Q: What does transition-state theory on optB88-vdW//r2SCAN+rVV10 (no better than guessing on published processes) give for the initial uptake of MoO2Cl2 after the inhibitor (dimethylamino)trimethylsilane (100 Pa; a full layer wherever it stays) on clean Mo(110) compared with amorphous HfO2 with an OH density of 6.7 nm⁻² (precursor at 10 Pa) (remark: r2SCAN+rVV10 missed its lab check on sticking probabilities; first steps on ideal surfaces, not a film's selectivity; one patch of a glass that a learned potential made; this approach missed its lab check on selectivity; uptake on Mo(110) may be too high)?
A: The log10 of the uptake rate on Mo(110) over that on HfO2 (250 °C) is 2.3.